Computed values

crystal; case; theory; remark; result
amorphous In-Ga-Zn oxide (In:Ga:Zn = 4:1:1); "Ga atom (with a share of the trapped electrons; neighbours O at 1.86, 1.91 and 1.92 Å; nearest metal Zn at 2.41 Å; 1.97 Å from the defect) at an O vacancy (charge 0; the missing O was bonded to 2 In, 1 Ga and 1 Zn; nearest metals Zn at 1.7 Å, Ga at 2.0 Å, In at 2.4 Å, In at 2.6 Å and Ga at 3.2 Å)"; LAK on r²SCAN geometries; "such values missed their lab check; a learned potential made the glass"; "⁷¹Ga NMR quadrupolar coupling parameter C_Q -20.4 MHz; electric-field-gradient (EFG) asymmetry η 0.60"
a-InGaZnO (In:Ga:Zn = 1:4:1); Ga atom (bonded to 4 O at 1.78 to 1.87 Å) (the lower in coupling of 2 such), defect-free, quenched sample 5; r²SCAN with semicore states; "such values missed their lab check; a learned potential made the glass"; ⁷¹Ga NMR quadrupolar coupling parameter C_Q -23.2 MHz
amorphous ternary oxide containing indium and gallium in a mole ratio of 1 to 2; "Ga atom (bonded to 5 O; 2.51 Å from the defect) at interstitial H (charge +1; as a hydroxyl; nearest metals Ga at 2.5 Å, Ga at 2.7 Å, Ga at 2.7 Å, In at 2.7 Å and Ga at 3.3 Å)"; LAK on r²SCAN geometries; "such values missed their lab check; a learned potential made the glass"; ⁷¹Ga NMR quadrupolar coupling parameter C_Q -11.7 MHz
Ga2O3 (amorphous); "Ga atom (bonded to 4 O; 3.95 Å from the defect) at interstitial H (charge -1; as H on metal; nearest metals Ga at 1.7 Å, Ga at 1.8 Å, Ga at 2.6 Å, Ga at 2.9 Å and Ga at 3.2 Å)"; HSE06 on r²SCAN geometries; "such values missed their lab check; a learned potential made the glass; usually not the lowest form at this charge; the sign means little, as η is near 1"; ⁷¹Ga NMR quadrupolar coupling parameter C_Q 20.9 MHz
amorphous Ga-Zn oxide (Ga:Zn = 5:1); Ga atom (bonded to 4 O at 1.85 to 1.88 Å), defect-free, quenched sample 6; r²SCAN with semicore states; "such values missed their lab check; a learned potential made the glass"; ⁷¹Ga NMR quadrupolar coupling parameter C_Q 15.2 MHz
a-InGaZnO (In:Ga:Zn = 2:3:1); "Ga atom (bonded to 4 O; 2.76 Å from the defect) at interstitial H (charge +1; as a hydroxyl; nearest metals Ga at 2.6 Å, Ga at 2.6 Å, In at 2.7 Å, Zn at 2.8 Å and Ga at 2.8 Å)"; HSE06 on r²SCAN geometries; "such values missed their lab check; a learned potential made the glass; includes a lasting rearrangement of the glass"; ⁷¹Ga NMR quadrupolar coupling parameter C_Q 19.1 MHz
amorphous In-Ga-Zn oxide (In:Ga:Zn = 1:2:1); "Ga atom (with a share of the trapped electrons; neighbours O at 1.85, 1.95 and 1.95 Å; nearest metal Ga at 2.46 Å; 6.24 Å from the defect) at interstitial H (charge -1; as a hydroxyl; nearest metals In at 2.7 Å, In at 2.9 Å, Ga at 3.1 Å, Ga at 3.2 Å and In at 3.2 Å)"; r2SCAN; "such values missed their lab check; a learned potential made the glass; metals trap two of the electrons, and in HSE06 such forms are almost never as stable as charge +1; includes a lasting rearrangement of the glass"; "⁷¹Ga NMR quadrupolar coupling parameter C_Q -24.8 MHz; electric-field-gradient (EFG) asymmetry η 0.78"
a-InGaZnO (In:Ga:Zn = 3:2:1); "Ga atom (bonded to 4 O; 3.42 Å from the defect) at an O vacancy (charge 0; the missing O was bonded to 3 In; nearest metals In at 1.9 Å, In at 1.9 Å, In at 2.5 Å, In at 3.0 Å and Ga at 3.4 Å)"; HSE06 on r²SCAN geometries; "such values missed their lab check; a learned potential made the glass"; ⁷¹Ga NMR quadrupolar coupling parameter C_Q 17.3 MHz
amorphous ternary oxide containing indium and gallium in a mole ratio of 1 to 1; "Ga atom (bonded to 4 O; to 5 O without the defect; 3.35 Å from the defect) at interstitial H (charge -1; as H on metal; nearest metals In at 1.8 Å, In at 2.1 Å, In at 3.1 Å, Ga at 3.3 Å and Ga at 3.3 Å)"; LAK on r²SCAN geometries; "such values missed their lab check; a learned potential made the glass; usually not the lowest form at this charge; includes a lasting rearrangement of the glass"; ⁷¹Ga NMR quadrupolar coupling parameter C_Q -15.3 MHz
amorphous In-Ga-Zn oxide (In:Ga:Zn = 1:1:4); Ga atom (bonded to 5 O at 1.87 to 2.15 Å), defect-free, quenched sample 6; r²SCAN with semicore states; "such values missed their lab check; a learned potential made the glass"; ⁷¹Ga NMR quadrupolar coupling parameter C_Q 12.1 MHz
amorphous ternary oxide containing gallium and zinc in a mole ratio of 2 to 1; Ga atom (bonded to 4 O at 1.83 to 1.86 Å), defect-free, quenched sample 8; LAK on r²SCAN geometries; "such values missed their lab check; a learned potential made the glass"; ⁷¹Ga NMR quadrupolar coupling parameter C_Q 10.2 MHz
a-InGaZnO4 (cooling rate 3 K/ps); "Ga atom (bonded to 4 O; 3.27 Å from the defect) at an O vacancy with one H 4.4 Å away (charge +1; as H on metal; the missing O was bonded to 2 Ga and 1 Zn; the metals nearest to the vacant site are Ga at 1.8 Å, Ga at 2.0 Å, Zn at 2.7 Å, Zn at 2.9 Å and Zn at 3.2 Å)"; HSE06 on r²SCAN geometries; "such values missed their lab check; a learned potential made the glass"; ⁷¹Ga NMR quadrupolar coupling parameter C_Q 15.3 MHz
a-InGaZnO (In:Ga:Zn = 2:1:2); "Ga atom (bonded to 5 O; 3.69 Å from the defect) at interstitial H (charge +1; as a hydroxyl; nearest metals Ga at 2.4 Å, Zn at 2.4 Å, Ga at 2.9 Å, Zn at 3.0 Å and In at 3.3 Å)"; HSE06 on r²SCAN geometries; "such values missed their lab check; a learned potential made the glass"; ⁷¹Ga NMR quadrupolar coupling parameter C_Q -20.0 MHz
amorphous Ga-Zn oxide (Ga:Zn = 1:1); "Ga atom (bonded to 4 O; 2.58 Å from the defect) at interstitial H (charge +1; as a hydroxyl; nearest metals Zn at 2.5 Å, Ga at 2.5 Å, Ga at 2.5 Å, Ga at 2.6 Å and Zn at 2.8 Å)"; LAK on r²SCAN geometries; "such values missed their lab check; a learned potential made the glass; includes a lasting rearrangement of the glass"; ⁷¹Ga NMR quadrupolar coupling parameter C_Q 9.0 MHz
a-InGaZnO (In:Ga:Zn = 1:1:2); "Ga atom (bonded to 4 O; 3.84 Å from the defect) at interstitial H (charge -1; as a hydroxyl; nearest metals Zn at 2.5 Å, Zn at 2.6 Å, Ga at 2.7 Å, In at 2.9 Å and Zn at 3.0 Å)"; HSE06 on r²SCAN geometries; "such values missed their lab check; a learned potential made the glass; metals trap two of the electrons, and in HSE06 such forms are almost never as stable as charge +1; includes a lasting rearrangement of the glass"; ⁷¹Ga NMR quadrupolar coupling parameter C_Q 11.4 MHz
amorphous ternary oxide containing indium and gallium in a mole ratio of 1 to 5; "Ga atom (bonded to 4 O; 3.35 Å from the defect) at an O vacancy holding one H (charge -1; as H on metal; the missing O was bonded to 1 In and 2 Ga; nearest metals Ga at 1.4 Å, Ga at 1.6 Å, In at 2.4 Å, Ga at 2.8 Å and Ga at 3.4 Å)"; r2SCAN; "such values missed their lab check; a learned potential made the glass; metals trap two of the electrons, and in HSE06 such forms are almost never as stable as charge +1"; "⁷¹Ga NMR quadrupolar coupling parameter C_Q -14.3 MHz; electric-field-gradient (EFG) asymmetry η 0.48"
amorphous ternary oxide containing indium and gallium in a mole ratio of 2 to 1; "Ga atom (with a share of the trapped electrons; neighbours O at 1.88, 1.91, 1.95 and 2.11 Å; nearest metal Ga at 2.49 Å; 2.09 Å from the defect) at an O vacancy holding one H (charge -1; as H on metal; the missing O was bonded to 2 In and 2 Ga; nearest metals In at 1.9 Å, Ga at 2.1 Å, In at 2.2 Å, Ga at 2.3 Å and Ga at 3.4 Å)"; r2SCAN; "such values missed their lab check; a learned potential made the glass; it may ionize in a larger cell; metals trap two of the electrons, and in HSE06 such forms are almost never as stable as charge +1; includes a lasting rearrangement of the glass"; "⁷¹Ga NMR quadrupolar coupling parameter C_Q -16.3 MHz; electric-field-gradient (EFG) asymmetry η 0.71"
amorphous ternary oxide containing gallium and zinc in a mole ratio of 1 to 2; Ga atom (bonded to 4 O at 1.82 to 1.92 Å) (the lower in coupling of 2 such), defect-free, quenched sample 6; LAK on r²SCAN geometries; "such values missed their lab check; a learned potential made the glass"; ⁷¹Ga NMR quadrupolar coupling parameter C_Q -14.2 MHz
a-InGaZnO (In:Ga:Zn = 1:3:2); "Ga atom (bonded to 4 O; 3.30 Å from the defect) at an O vacancy with one H 3.8 Å away (charge -1; as H on metal; the missing O was bonded to 3 Ga; the metals nearest to the vacant site are Ga at 1.4 Å, In at 2.1 Å, Zn at 2.4 Å, Ga at 3.3 Å and Ga at 3.4 Å)"; HSE06 on r²SCAN geometries; "such values missed their lab check; a learned potential made the glass; metals trap two of the electrons, and in HSE06 such forms are almost never as stable as charge +1"; ⁷¹Ga NMR quadrupolar coupling parameter C_Q -14.2 MHz
amorphous ternary oxide containing gallium and zinc in a mole ratio of 1 to 5; Ga atom (bonded to 4 O at 1.83 to 1.85 Å), defect-free, quenched sample 3; LAK on r²SCAN geometries; "such values missed their lab check; a learned potential made the glass"; ⁷¹Ga NMR quadrupolar coupling parameter C_Q 11.7 MHz
amorphous In-Ga-Zn oxide (In:Ga:Zn = 3:1:1); "Ga atom (bonded to 4 O; to 5 O without the defect; 2.12 Å from the defect) at an O vacancy (charge +2; the missing O was bonded to 2 In and 1 Ga; nearest metals Ga at 2.1 Å, In at 2.2 Å, In at 2.3 Å, In at 3.1 Å and Zn at 3.4 Å)"; r2SCAN; "such values missed their lab check; a learned potential made the glass"; "⁷¹Ga NMR quadrupolar coupling parameter C_Q 9.2 MHz; electric-field-gradient (EFG) asymmetry η 0.62"
amorphous In-Ga-Zn oxide (In:Ga:Zn = 5:1:3); Ga atom (bonded to 4 O at 1.81 to 1.89 Å) (the lower in coupling of 2 such), defect-free, quenched sample 5; r²SCAN with semicore states; "such values missed their lab check; a learned potential made the glass"; ⁷¹Ga NMR quadrupolar coupling parameter C_Q -14.4 MHz
a-InGaZnO (In:Ga:Zn = 1:3:6); Ga atom (bonded to 4 O at 1.84 to 1.88 Å), defect-free, quenched sample 6; LAK on r²SCAN geometries; "such values missed their lab check; a learned potential made the glass; the sign means little, as η is near 1"; ⁷¹Ga NMR quadrupolar coupling parameter C_Q 14.0 MHz
amorphous In-Ga-Zn oxide (In:Ga:Zn = 2:1:1); Ga atom (bonded to 5 O at 1.83 to 2.19 Å), defect-free, quenched sample 8; LAK on r²SCAN geometries; "such values missed their lab check; a learned potential made the glass"; ⁷¹Ga NMR quadrupolar coupling parameter C_Q -20.0 MHz
a-InGaZnO (In:Ga:Zn = 2:1:3); Ga atom (bonded to 5 O at 1.85 to 2.00 Å), defect-free, quenched sample 6; r²SCAN with semicore states; "such values missed their lab check; a learned potential made the glass"; ⁷¹Ga NMR quadrupolar coupling parameter C_Q 15.9 MHz
a-InGaZnO (In:Ga:Zn = 5:1:6); "Ga atom (bonded to 4 O; 2.71 Å from the defect) at interstitial H (charge +1; as a hydroxyl; nearest metals Zn at 2.4 Å, Zn at 2.4 Å, In at 2.6 Å, Ga at 2.7 Å and In at 2.9 Å)"; r2SCAN; "such values missed their lab check; a learned potential made the glass"; "⁷¹Ga NMR quadrupolar coupling parameter C_Q 8.9 MHz; electric-field-gradient (EFG) asymmetry η 0.62"